| Formula | Space group | System | Theory | Result |
|---|---|---|---|---|
| BaKAs | P63/mmc, No. 194 | - | optB86b-vdW | net spin moment 0.00 μB/atom |
| FeHgO3 | R-3c, No. 167 | - | r2SCAN meta-GGA | largest site-resolved magnetic moment 3.26 Bohr magnetons; J_s 0.86 T; Fermi-level spin polarization magnitude 95 % |
| chloryl fluoride | Cm, No. 8 | - | derived from diffusion Monte Carlo on cohesion (with LDA's fixed nodes, against r2SCAN+rVV10) | DMC lowering of the cohesive energy 0.37 eV/atom |
| Ni4ScSi | Cmmm, No. 65 | - | r2SCAN meta-GGA | density ρ 6.82 g/cm³; energy of cohesion 5.13 eV/atom; total density of states (TDOS) at E_F 0.62 per eV per atom |
| AgCs2AsCl6 | Amm2, No. 38 | - | r2SCAN+rVV10 | density ρ 3.78 g/cm³; energy of cohesion 3.02 eV/atom; total density of states (TDOS) at E_F 0.144 per eV per atom |
| Be4SiN4 | Cm, No. 8 | - | r2SCAN meta-GGA | density ρ 2.96 g/cm³; ΔE vs. competing phases 37 meV atom⁻¹; energy of cohesion 5.60 eV/atom |
| potassium hexachlorotechnetate | Fm-3m, No. 225 | double counting: following, kelvin: 600 | PBEsol+DMFT at 600 K, paramagnetic | DMFT long-time local moment along one axis in the paramagnetic state, maximum over sites 2.7 Bohr magnetons; largest instantaneous local magnetic moment along one axis from DMFT 2.98 Bohr magnetons |
| Ru3TmB2 | P6/mmm, No. 191 | compare: mixture | LDA against the same mixture | LDA energy relative to the mixture of competing phases 43 meV atom⁻¹ |
| K6Te5 | R3m, No. 160 | - | DFT (PBE) | net spin moment 0.00 μB/atom |
| AuHgSBr | Pmma, No. 51 | - | HSE06+D3 | average volume per atom 27.4 A^3/atom |
| MgCuCsSe2 | I-4m2, No. 119 | - | DFT (PBE) | ΔE vs. competing phases -42 meV atom⁻¹ |
| CrVC2 | P63/mmc, No. 194 | - | r2SCAN meta-GGA | largest site-resolved magnetic moment 1.26 Bohr magnetons; J_s 0.00 T; Fermi-level spin polarization magnitude 0.0 %; energy by which FM order is favored over the best competing order -37.7 meV per magnetic atom |